Formula; Symmetry; System; Theory; Remark; Result
rhombohedral S6Sn2V; R-3, rhombohedral; freestanding sheet, 1 layer; r2SCAN+D3(BJ); doubtful: the cells may differ in a second way, such as a distortion that only some of them made, so their differences needn't come from the stated change; energy of cleavage 0.33 J m⁻²
KCl3; P-1; (001) surface, 22.8 Å film; rSCAN; doubtful: it includes the strain energy of another functional's geometry; specific surface energy 0.05 J m⁻²
cubic InMgRhZr; F-43m, cubic; -; DFT-LDA; -; "calculated largest gap near E_F 0.409 eV; calculated energy gap between occupied and unoccupied states 0.409 eV"
hexagonal AuPSr (11-20) surface; P-6m2, hexagonal; 8.5 Å film; vdW-DF2; -; calculated E_g (direct) 0.254 eV